We ran r²SCAN on Ni$_{5}$Ge in Cmme, no. 67 and found that its magnetic moment per atom is 0.0 μ_B/atom.
We ran r2SCAN+U on FeAgO$_{3}$ in Cmcm, no. 63 and found that its calculated electronic band gap is 0.5 eV.
When the (201) surface of SnSe2 in C2/m is calculated with r2SCAN+rVV10, the surface energy is 0.2 J/m2.
We ran r²SCAN on neutral $\mathrm{V_{Zn}}$ in Al$_{4}$Zn$_{5}$S$_{11}$ in P1, no. 1 (in the zinc-rich limit) and found that its energy of formation is 3.7 eV.
We ran r²SCAN on ZrSr$_{2}$GeO$_{6}$ in I4/m, no. 87 and found that its crystallographic density D$_{x}$ is 5.82 g cm⁻³, its energy above the convex hull of competing phases is 3 meV atom⁻¹ and its cohesive energy per atom is 6.07 eV atom⁻¹.
We ran HSE on LiCaAs in P4/nmm and found that its calculated E$_{g}$^dir is 1.77 eV and its calculated SOC-corrected band gap is 1.59 eV.
We ran r²SCAN on Al$_{2}$MnCa$_{2}$GeSi$_{2}$ in P3m1, no. 156 and found that its crystallographic density D$_{x}$ is 3.03 g cm⁻³, its energy above the convex hull of competing phases is 138 meV atom⁻¹, its cohesive energy per atom is 3.82 eV atom⁻¹ and its DOS(E$_{F}$) is 0.14 per eV per atom.
We ran r2SCAN+rVV10 on Ti$_{6}$Sc$_{13}$RbS$_{32}$ in P-1, no. 2 and found that its crystallographic density D$_{x}$ is 2.85 g cm⁻³, its energy above the convex hull of competing phases is 45 meV atom⁻¹ and its cohesive energy per atom is 5.45 eV atom⁻¹.
When SnCa$_{2}$Te$_{3}$ in I4/mmm, no. 139 is calculated with r²SCAN, the magnetic moment per atom is 0.0 μ_B/atom.
We ran r²SCAN on LaPd3Se4 in Pm-3n and found that its incompressibility is 92 GPa.
We ran r2SCAN+U on CuBi$_{3}$O$_{6}$ in P2/m, no. 10 and found that its formation enthalpy is -1.1 eV atom⁻¹.
We ran HSE on N$_{3}$H$_{12}$Ti$_{4}$O$_{6}$F$_{7}$ in C2, no. 5 and found that its calculated E$_{g}$^dir is 4.28 eV.
When Sn$_{2}$LiNaN$_{2}$ in Pm, no. 6 is calculated with r2SCAN+rVV10, the average volume per atom is 16 Å³/atom.
When MoBAs in Cmmm, no. 65 is calculated with r²SCAN, the formation enthalpy is -0.2 eV atom⁻¹.
When Fe$_{2}$C$_{7}$O$_{7}$S$_{2}$ in Pnma, no. 62 is calculated with r2SCAN+rVV10, the magnetic moment per atom is 0.0 μ_B/atom.
We ran HSEsol on ZnCuAgSiS$_{4}$ in I-4, no. 82 and found that its formation enthalpy is -0.6 eV atom⁻¹.